Task: estimate the LDA result for L12 Pd₃Pt (remark: doubtful: it includes the strain energy of another functional's geometry).
Answer: energy of mixing from Pt and Pd in the Fm-3m structure -21.78 meV/atom

Q: What does LDA give for Pd₅Pt₃ (space group I4/mmm, tetragonal) (remark: doubtful: it includes the strain energy of another functional's geometry)?
A: The energy of mixing from Pt and Pd in the Fm-3m structure is -30.55 meV/atom.

Q: What does PBEsol give for Pd3Pt5 (space group I4/mmm) (remark: doubtful)?
A: The energy of mixing from Pt and Pd in the Fm-3m structure is -30.55 meV/atom.